Simulation summary

compound	system	functional	remark	transition-state energy relative to the adsorbed reactant [eV]
reaction Ru(chd)(CO)3* → Ru(CO)3* + chd* on Ru(10-15) precovered with 5.9 CO per nm²	1.69 nm² cell, chd: 1,3-cyclohexadiene	optB88-vdW//rev-vdW-DF2	the same calculation in rev-vdW-DF2 missed its lab check on clean surfaces' barriers; the barrier may be far too high, as the path may not begin at the reactant's lowest pose; DFT didn't follow the whole path	1.38